Simulation summary

| formula | space group | functional | N(E) within ~0.2 eV of E_F [states/eV per atom] | spin polarization near the Fermi level [%] | largest on-site spin moment [Bohr magnetons] |
|---|---|---|---|---|---|
| CoCu5 | C2/m | MS2 | 0.349 | -15.37 | 1.764 |